First-principles data

Nb4VN5 (space group P-6m2), H substituting for N (site 2 of 3), 1 in 20
functional: r²SCAN-L
density of states within about 0.4 eV of the Fermi level: 0.253 states/eV per atom

orthorhombic CuMnSe4Sn (space group Imma), neutral Sn-on-Mn antisite defect, 28-atom cell
functional: r²SCAN
density of states within about 0.4 eV of the Fermi level: 0.277 states/eV per atom
spin polarisation near the Fermi level: 17.60 %
net spin moment of the cell: 9.484 μB
largest spin moment on one atom: 4.073 μB

cubic CoHfInNi (space group F-43m)
functional: r²SCAN+rVV10
density of states within about 0.4 eV of the Fermi level: 0.299 states/eV per atom
spin polarisation near the Fermi level: 18.49 %
largest spin moment on one atom: 1.552 μB

SrCuO2 (space group Cmcm), Hf substituting for Cu, 1 in 8
functional: r²SCAN
density of states within about 0.4 eV of the Fermi level: 0.288 states/eV per atom

ZrB2 (space group P-3m1), Pd substituting for Zr, 1 in 18
functional: GAM
density of states within about 0.4 eV of the Fermi level: 0.167 states/eV per atom

tetragonal Pd8Pt (space group I4/mmm)
functional: rev-vdW-DF2
density of states within about 0.4 eV of the Fermi level: 1.747 states/eV per atom

triclinic AlAs3In4N2 (space group P1)
functional: GGA-PBEsol
density of states within about 0.4 eV of the Fermi level: 0.133 states/eV per atom

rhombohedral BY (space group R-3m), neutral B vacancy, 28-atom cell
functional: SG4
density of states within about 0.4 eV of the Fermi level: 0.747 states/eV per atom